First-principles data

Calculations on a neutral Al vacancy (V<sub>Al</sub>) (next to 2 Ag and 10 Cu) in Ag<sub>2</sub>Al<sub>3</sub>Cu<sub>7</sub> in No. 44 (supercell size: 36 atoms) with DFT (r2SCAN) yield a mean outward shift of the defect site's first shell of neighbours of -0.038 Å and a largest shift of a host atom of 0.276 Å.
With DFT-LDA, we obtain for AlInSc<sub>4</sub>Se<sub>2</sub> in No. 10 a theoretical band gap of 0.00 eV.
Calculations on a neutral Pt-on-Co antisite in Fe5CoPt2 in I4/mmm (32-atom cell) with DFT (PBEsol) yield a density of states within about 0.4 eV of the Fermi level of 1.156 states/eV per atom, a spin polarisation near the Fermi level of -21.38 %, a net spin moment of the cell of 59.54 μB and a largest spin moment on one atom of 2.670 μB.
Calculations on a (001) thin film of Ir<sub>4</sub>Sn<sub>6</sub>Zr (~10 Å thick, indexed on the ordered crystal's axes, outermost Sn replaced by Pb) with DFT (r2SCAN) yield a density of states within about 0.2 eV of the Fermi level of 0.464 states/eV per atom.
With DFT (r2SCAN), we obtain for a (110)-oriented AgBa<sub>4</sub>Mg<sub>3</sub> surface in No. 123 (14.8-Å-thick slab) a mean distance to the nearest neighbour of 3.584 Å, a distance between the film's outermost nuclei of 12.51 Å and a shortest distance between two atoms of 3.356 Å.
Calculations on As<sub>4</sub>Te<sub>3</sub> in No. 12 with HSE06+D3(BJ) yield a density of states within about 0.4 eV of the Fermi level of 0.133 states/eV per atom.
Calculations on PdTiZn<sub>2</sub> in No. 216 with PET-MAD-S 1.6 (machine-learned potential) (remark: without LO-TO splitting) yield a top optical phonon of 242 cm-1.
Calculations on MnReIr8 in P4/m with DFT-LDA yield a density of states within about 0.4 eV of the Fermi level of 0.924 states/eV per atom, a spin polarisation near the Fermi level of -1.58 % and a largest spin moment on one atom of 2.433 μB.
Calculations on the (110) surface of NaCuC2 in P4/mmm (7.9 Å film) with DFT (PBEsol) yield an ionization energy of 5.12 eV.
With DFT (r2SCAN), we obtain for a neutral In vacancy (V<sub>In</sub>) (next to 2 In and 10 Sn) in In<sub>3</sub>Sn<sub>5</sub> in No. 47 (supercell size: 32 atoms) a density of states within about 0.4 eV of the Fermi level of 0.495 states/eV per atom.
Calculations on a (110)-oriented AsNi<sub>5</sub> surface in No. 12 (12.2-Å-thick slab) with r2SCAN+rVV10 yield a density of states within about 0.2 eV of the Fermi level of 1.327 states/eV per atom.
Calculations on a neutral Rh vacancy (V<sub>Rh</sub>) in Rh<sub>3</sub>Ti<sub>5</sub> in No. 229 (supercell size: 32 atoms) with DFT (PBEsol) yield a density of states within about 0.4 eV of the Fermi level of 1.064 states/eV per atom.